| formula | symmetry | method | result |
|---|---|---|---|
| NiRhPd4 | C2/m | r²SCAN | elastic constant (C46) 15.4 GPa |
| MgAgGa6 | Cmmm | r²SCAN | interband ε2 (3 eV) 6.6; interband ε2 (5 eV) 1.7 |
| AuSb2O6 | P2_1/c | r²SCAN | states at the Fermi level 0.099 per eV per atom |
| LaMgPd4Ga2 | R-3m | r²SCAN | mean Bader basin volume (La) 22.4 Å³; mean Bader basin volume (Mg) 5.1 Å³; mean Bader basin volume (Pd) 21.3 Å³; mean Bader basin volume (Ga) 15.0 Å³ |
| Tl3BO3 | P6_3/m | r²SCAN | electron density of states mass 0.39 m_e; effective density of conduction states at 300 K 6.1e+18 per cm³; distance to the next conduction band 0.19 eV; hole mass 1.3 m_e; hole density of states mass 2.7 m_e; effective density of valence states at 300 K 1.1e+20 per cm³ |
| Y2SiS5 | P2_1/c | r²SCAN | field gradient Vzz (Si) -2.22 ×10²¹ V/m²; field gradient's asymmetry (Si) 0.83 |
| Nb2WRh | P4/mmm | r²SCAN | elastic constant (C11) 342 GPa; elastic constant (C12) 204 GPa; elastic constant (C13) 169 GPa; elastic constant (C33) 352 GPa; elastic constant (C44) 72.2 GPa; elastic constant (C66) 64.0 GPa |
| CrRh3Se4 | P-43m | r²SCAN | field gradient Vzz (Cr) -0.30 ×10²¹ V/m²; field gradient's asymmetry (Cr) 0.00; quadrupole coupling size (Cr) 1.08 MHz; highest NQR line (Cr) 0.540 MHz; field gradient Vzz (Rh) -2.04 ×10²¹ V/m²; field gradient's asymmetry (Rh) 0.00 |
| C14H8Cl2 | P-1 | r²SCAN+rVV10 | energy of formation -0.01 eV per atom |
| C2HAg2ClN2S2 | P2_1/c | HSE06 | computed band gap 3.21 eV |
| C13H11Br2NO3S2 | P-1 | r²SCAN+rVV10 | mean electron mass 9.40 electron masses |
| Rb3Ce3ThSe8 | R-3m | r²SCAN+rVV10 shifted to the HSE06 gap | refractive index at long wavelengths 2.05; electronic permittivity 4.19; refractive index at 589 nm 2.11; birefringence at long wavelengths 0.127; birefringence at 589 nm 0.148; Abbe number 22 |